| formula | symmetry | case | functional | remark | specific surface energy [J/m²] |
|---|---|---|---|---|---|
| (170) orthorhombic MgSe surface | Cmcm | - | r2SCAN meta-GGA | - | 0.42 |
| (001) monoclinic ordered Hf₁₁Ta₀.₅Nb₀.₅O₁₂N₈ surface | Pm | - | r2SCAN meta-GGA | may be polar | 1.27 |
| (11-2) monoclinic Ba₂Pd₃PtTl₂In₂ surface | Pm | - | r2SCAN meta-GGA | - | 0.69 |
| (01-1) triclinic Cs₆Pb₅GaBr₁₈ surface | P-1 | - | r²SCAN+rVV10 | perhaps lowered by a distortion | 0.23 |
| hashemite (BaCrO₄) | - | (110) surface, spin polarisation off | r²SCAN+U | - | 0.45 |
| (110) orthorhombic ZrWMo surface | Imma | - | r2SCAN meta-GGA | - | 3.04 |
| monoclinic Rb₅SiO₄(OH) | C2/m | (11-2) surface | r2SCAN meta-GGA | - | 0.31 |
| Sb2SiSe4 | P42/m | (101) surface | r²SCAN+rVV10 | - | 0.31 |
| CaY6TcSi8O28 | P1 | (110) surface | r2SCAN meta-GGA | - | 1.20 |
| (010) monoclinic TiSi₃₉C₄₀ surface | Pm | - | r2SCAN meta-GGA | - | 2.81 |
| (114) tetragonal B₂AsP surface | P-4m2 | - | r2SCAN meta-GGA | - | 1.77 |
| (-212) triclinic ZnIn₁₀Al₈SiP₂₀ surface | P1 | alternative slab cut | r²SCAN+rVV10 | - | 1.01 |